HSE06 predicts that Fr3RbBrCl3 (Amm2) (at the lattice parameters of Fr3KBrCl3) has an onset of strong absorption (10 per μm) of 6.510 eV, a reflectance at 589 nm of 5.317 %, a refractive index at 589 nm of 1.599, an extinction coefficient at 589 nm of 0.000, a refractive index at 193 nm of 1.909 and an extinction coefficient at 193 nm of 0.136.

HSE06 gives InFeB2O6 (R-3) (two-up, one-down spin sequence) a calculated band gap of 3.7 eV.

PBEsol gives BaZrSe3 (I4/mcm) (remark: doubtful: two programs disagree under PBEsol) a shear modulus (Hill average) of 28.43 GPa, a Young's modulus (Hill average) of 74.22 GPa, an elastic constant C44 of 19.80 GPa, a Poisson's ratio (Hill average) of 0.305, a longitudinal speed of sound in a polycrystal of 4.242 km/s and a transverse speed of sound in a polycrystal of 2.245 km/s.

r2SCAN gives Hf2TiPd4As4 (Pm) a lattice constant a of 6.487 Å, a lattice constant b of 3.862 Å, a lattice constant c of 7.659 Å, a density of 9.782 g/cm³, a mean distance to the nearest neighbour of 2.536 Å and a β of the conventional cell of 90.74 °.